First-principles data

compound & symmetry & system & method & result \\
\hline
iron disilicide (FeSi2) & P4/mmm, tetragonal & neutral V_Si defect, silicon-rich environment & r2SCAN & formation energy before relaxation 2.19 eV \\
BaIn2O4 & P21/c & neutral In vacancy, site 4e at 0.44 0.25 0.45, In-rich & r2SCAN & formation energy before relaxation 9.25 eV; total magnetic moment change ΔM 1 μ_B \\
CaGa & Cmcm, orthorhombic & neutral V_Ca defect, calcium-rich environment & r2SCAN & formation energy before relaxation 2.50 eV \\
orthorhombic CaZrO3 & Pnma & neutral Ca vacancy, Ca-rich & r2SCAN & formation energy before relaxation 11.03 eV; total magnetic moment change ΔM 2 μ_B \\
double perovskite Sr2CaWO6 & P21/c, monoclinic & neutral V_Sr defect, strontium-rich environment & r2SCAN & formation energy before relaxation 10.66 eV; total magnetic moment change ΔM 2 μ_B \\
LaNbO3(TeO3) & P-1, triclinic & neutral V_O defect, 2i, frac. coords. 0.0 0.1 0.79, μ_O at the O-rich limit & r2SCAN & formation energy before relaxation 3.77 eV; total magnetic moment change ΔM 0.0 μ_B \\
RhGa3 & P42/mnm, tetragonal & neutral V_Rh defect, rhodium-rich environment & r2SCAN & formation energy before relaxation 3.24 eV; total magnetic moment change ΔM 0.0 μ_B \\
Ba3Sc2O6 & I4/mmm, tetragonal & neutral V_Sc defect, scandium-rich environment & r2SCAN & formation energy before relaxation 14.84 eV \\
Mg5CdO6 & C2/m & neutral O vacancy, site 8j at 0.24 0.18 0.24, O-rich & r2SCAN & formation energy before relaxation 6.46 eV; total magnetic moment change ΔM 0.0 μ_B \\
SrAlGe & P-6m2 & neutral Al vacancy, Al-rich & r2SCAN & formation energy before relaxation 0.78 eV \\
monoclinic yttrium oxide hydroxide & - & neutral V_O defect, Wyckoff 2e, x = 0.75, y = 0.25, z = 0.94, oxygen-rich growth conditions & r2SCAN & formation energy before relaxation 5.54 eV; total magnetic moment change ΔM 0.0 μ_B \\
SrAlO(BO3) & Pccn, orthorhombic & neutral V_O defect, Wyckoff 8e, x = 0.03, y = 0.54, z = 0.72, oxygen-rich growth conditions & r2SCAN & formation energy before relaxation 6.94 eV; total magnetic moment change ΔM 0.0 μ_B \\